r²SCAN run on Ba6Ni2SiO7 [P1, #1], two solute atoms near each other finished: computed width of the largest electronic gap close to E_F = 0.625 eV, computed HOMO-LUMO energy gap ΔE_HL = 0.625 eV
HSE run on Cd4ZnSeTe4 [Cm, #8], neutral cadmium vacancy defect (v_Cd) (site 2 of 4), 30-atom supercell finished: computed width of the largest electronic gap close to E_F = 1.640 eV, computed HOMO-LUMO energy gap ΔE_HL = 0.000 eV
HSE run on Al6Ge5 [R-3c], P substituting for Ge (6-fold site), 1 in 30 finished: computed width of the largest electronic gap close to E_F = 0.740 eV, computed HOMO-LUMO energy gap ΔE_HL = 0.000 eV
HSE run on NaH2S2O4 [C2, #5], selenium-for-oxygen substitution (Se_O) (site 3 of 4), x_Se = 6.25% finished: computed width of the largest electronic gap close to E_F = 4.355 eV, computed HOMO-LUMO energy gap ΔE_HL = 4.355 eV
GGA-PBEsol run on Na2Mn3Cl8 [R-3m, #166] finished: computed width of the largest electronic gap close to E_F = 1.672 eV, computed HOMO-LUMO energy gap ΔE_HL = 1.672 eV
PBE0 run on Cs2PtP2 [C2/c, #15], selenium-for-phosphorus substitution (Se_P), sublattice concentration 1/12 (remark: doubtful) finished: computed width of the largest electronic gap close to E_F = 1.726 eV
HSE run on GaAlB2P4 [Cm, #8], neutral boron vacancy defect (v_B) (site 1 of 2), 32-atom supercell (remark: doubtful: the moment doesn't fit the electron count, so bands are partly filled on this k-mesh) finished: computed width of the largest electronic gap close to E_F = 0.747 eV, computed HOMO-LUMO energy gap ΔE_HL = 0.000 eV, net spin magnetic moment per cell = 0.750 Bohr magnetons, highest spin moment of any atom = 0.255 Bohr magnetons
HSE run on CdHgZn2S4 [Pm, #6], aluminum-for-cadmium substitution (Al_Cd), sublattice concentration 1/4 finished: computed width of the largest electronic gap close to E_F = 1.806 eV, computed HOMO-LUMO energy gap ΔE_HL = 0.000 eV
B1WC run on Gd3Au3Bi4 [I-43d] finished: computed width of the largest electronic gap close to E_F = 1.010 eV, computed HOMO-LUMO energy gap ΔE_HL = 1.010 eV, highest spin moment of any atom = 6.887 Bohr magnetons
PBE0 run on Ba2SrTeO6 [R-3, #148], rubidium-for-strontium substitution (Rb_Sr), sublattice concentration 1/4 finished: computed width of the largest electronic gap close to E_F = 4.754 eV, net spin magnetic moment per cell = 1 Bohr magnetons, highest spin moment of any atom = 0.084 Bohr magnetons
optB88-vdW run on KTaO3 [C2/m, #12] finished: computed width of the largest electronic gap close to E_F = 4.076 eV, computed HOMO-LUMO energy gap ΔE_HL = 4.076 eV; vs lab value: KTaO3 (perovskite, cubic, Pm-3m): band gap = 3.65 eV (77 K, second of two analyses, Faraday effect)
GAM run on SbS2 [C2/m] finished: computed width of the largest electronic gap close to E_F = 1.340 eV, computed HOMO-LUMO energy gap ΔE_HL = 1.340 eV
DD-RSH-CAM run on Na2ScAgF6 [R3], neutral Ag-on-Na antisite (site 1 of 2), 30-atom cell finished: computed width of the largest electronic gap close to E_F = 8.512 eV, computed HOMO-LUMO energy gap ΔE_HL = 8.512 eV
GGA-PBEsol run on ordered In0.5Al0.5Sb [P-4m2, #115] finished: computed width of the largest electronic gap close to E_F = 0.453 eV, computed HOMO-LUMO energy gap ΔE_HL = 0.453 eV
DFT-LDA run on In3Ga2Al3As8 [P222, #16] finished: computed width of the largest electronic gap close to E_F = 0.376 eV, computed HOMO-LUMO energy gap ΔE_HL = 0.376 eV
r²SCAN run on 3R β-CuCNS [R3m], Se substituting for N, 1 in 13 finished: computed width of the largest electronic gap close to E_F = 1.240 eV; vs lab value: CuCNS (β, R3m): optical gap = 3.6 eV (p-type, absorption edge at 345 nm, diffuse reflectance)
r²SCAN run on Ga2Al3P5 [R3m] finished: computed width of the largest electronic gap close to E_F = 1.871 eV, computed HOMO-LUMO energy gap ΔE_HL = 1.871 eV
HSE run on Li3AlGa2O6 [C2/m, #12], lead-for-lithium substitution (Pb_Li) (site 2 of 2), sublattice concentration 1/12 finished: computed width of the largest electronic gap close to E_F = 4.397 eV, computed HOMO-LUMO energy gap ΔE_HL = 0.000 eV
WC run on Bi2Ge3O9 [P6_3/m, #176] finished: computed width of the largest electronic gap close to E_F = 3.192 eV, computed HOMO-LUMO energy gap ΔE_HL = 3.192 eV
r²SCAN run on HfSnO4 [P-42_1m, #113], neutral oxygen vacancy defect (v_O) (next to 1 Hf and 2 Sn), 24-atom supercell finished: computed width of the largest electronic gap close to E_F = 1.823 eV, computed HOMO-LUMO energy gap ΔE_HL = 1.823 eV
PBE0 run on K2AuAgO4 [Pm, #6], mercury-for-silver substitution (Hg_Ag), sublattice concentration 1/4 finished: computed width of the largest electronic gap close to E_F = 2.518 eV, computed HOMO-LUMO energy gap ΔE_HL = 2.518 eV, net spin magnetic moment per cell = 1 Bohr magnetons, highest spin moment of any atom = 0.254 Bohr magnetons
HSE06+D3(BJ) run on Ga7AlTe2Se6 [P3m1, #156] finished: computed width of the largest electronic gap close to E_F = 1.538 eV, computed HOMO-LUMO energy gap ΔE_HL = 1.538 eV
HSE run on mullite-type Bi2Fe4O9, sulfur-for-oxygen substitution (S_O) (site 3 of 4), sublattice concentration 1/18 (remark: not the ground state) finished: computed width of the largest electronic gap close to E_F = 2.262 eV, computed HOMO-LUMO energy gap ΔE_HL = 2.262 eV, net spin magnetic moment per cell = 40 Bohr magnetons, highest spin moment of any atom = 4.187 Bohr magnetons; vs lab value: undoped Bi2Fe4O9 (Pbam): band gap = 2.1 eV (approximate value)
HSE run on MgVO3 [Cmcm, #63], titanium-for-vanadium substitution (Ti_V), sublattice concentration 1/6 (remark: doubtful) finished: computed width of the largest electronic gap close to E_F = 4.004 eV